First-principles data

sphalerite ZnTe, H interstitial, charge -1
functional: PBEsol
distance from H to Zn (the nearest Zn): 1.72 Å
distance from H to Zn (the 2nd nearest Zn): 1.74 Å
distance from H to Zn (the 3rd to 4th nearest Zn): 2.78 Å
distance from H to Te (the nearest Te): 3.09 Å
distance from H to Te (the 2nd to 3rd nearest Te): 3.10 Å
distance from H to Te (the 4th to 5th nearest Te): 3.13 Å